First-principles data

According to transition-state theory on optB88-vdW//r2SCAN+rVV10, the reaction MoOCl4 → MoOCl3* + Cl* on amine-functionalized monoclinic HfO<sub>2</sub>(001) bearing 3.8 bridging NH<sub>2</sub> and 3.8 bridging OH groups per square nanometer (A = 1.06 nm², P = 10 Pa) (remark: r2SCAN+rVV10 missed its lab check on sticking probabilities; the product can fall back, so it assumes a further step that takes 1 s; the saddle may be that of another motion; the slab has a lower form) has a log₁₀ of the net reaction rate per surface site (s⁻¹) at 150 °C, side reactions ignored of 2.4, a log₁₀ of the net reaction rate per surface site (s⁻¹) at 250 °C, side reactions ignored of -0.7, a log₁₀ of the net reaction rate per surface site (s⁻¹) at 350 °C, side reactions ignored of -2.9 and a log₁₀ of the net reaction rate per surface site (s⁻¹) at 450 °C, side reactions ignored of -4.4. According to transition-state theory on HSE06-D3(BJ)//r2SCAN+rVV10, the reaction O-[C3H9Si]* + Mn(iPr-amd)2 → O-Mn(iPr-amd)* + [C3H9Si]iPr-amd (Mn(iPr-amd)2 = bis(N,N'-diisopropylacetamidinato)manganese) at a full inhibitor layer of (dimethylamino)trimethylsilane (bound by SiMe3(NMe2) + H* → SiC3H9* + C2H7N; 2.8 per nm²) on amorphous SiO<sub>2</sub> with 4.1 OH/nm² (A = 1.45 nm², P = 10 Pa) (remark: not checked against measurements; a higher saddle may lie on the way; an unconfirmed saddle; one patch of a glass that a learned potential made; the slab has a lower form; with estimated vibrations) has a log₁₀ of the net reaction rate per surface site (s⁻¹) at 150 °C, side reactions ignored of -41.1, a log₁₀ of the net reaction rate per surface site (s⁻¹) at 250 °C, side reactions ignored of -34.5 and a log₁₀ of the net reaction rate per surface site (s⁻¹) at 350 °C, side reactions ignored of -30.1.